CoNi$_2$Si$_5$V [Imm2], (100) surface plane, 7.6 Å thick film by PBEsol -> work function 4.77 eV